DFT results

| Compound | Symmetry | System | Method | Result |
|---|---|---|---|---|
| AgAlS2 | P3m1 | (11-20)-oriented surface | r²SCAN | surface energy σ 0.45 J/m2 |
| Cu2MgSnTe4 | I-42m | Mg_i | r²SCAN+rVV10, against HSE06's band edges | donor ionisation energy (E_C − E_D) 0.13 eV; distance of the deepest charge transition level from the closer band edge 0.42 eV |